formula & symmetry & case & method & result \\
\hline
WMo$_3$N$_4$ & Imm2, No. 44 & -1.2% uniaxial strain along [001] & LDA & density of states N(E) averaged over approximately E$_F$ ± 0.2 eV 0.513 states/eV per atom; E(ε) − E(0) 2.579 meV/atom; stress along the uniaxial loading direction (positive for tension) -6.997 GPa \\
Ti3PtSi4 & P21/m & - & PET-MAD-S 1.6 (machine-learned potential) & polycrystalline shear modulus in the Voigt-Reuss-Hill approximation 59.14 GPa; isotropic Young's modulus in the Voigt–Reuss–Hill (VRH) scheme 156.1 GPa \\